Simulation summary

Cd2 P1 Sb3 Sn2 (No. 5), under biaxial strain of +2.4% in the (001) plane by MACE-MPA-0+D3(BJ) (machine-learned potential) -> energy relative to the unstrained structure 4.469 meV/atom, half-trace of the in-plane stress tensor (compression negative) 0.925 GPa